| crystal | space group | system | functional | result |
|---|---|---|---|---|
| ordered In0.5Al1.5O3 | No. 146 | neutral Al vacancy (site 1 of 3), 40-atom simulation cell, with respect to the elemental phases | MACE-MPA-0 (machine-learned potential) | formation energy 10.9 eV |
| HfZrGe2O8 | No. 82 | Al replacing Ge (site 2 of 2), substitution level 1/4 | DFT-PBEsol | net spin moment of the cell 0.997 μB; largest spin moment on one atom 0.107 μB |
| PtAg3(111) | No. 221 | 4.6-Å-thick slab | MACE-MPA-0 (machine-learned potential) | surface energy 0.9 J/m² |
| ordered Hg0.5Zn0.5Se(11-20) | No. 156 | 8.3-Å-thick slab | DFT (LDA) | ionization potential 5.9 eV |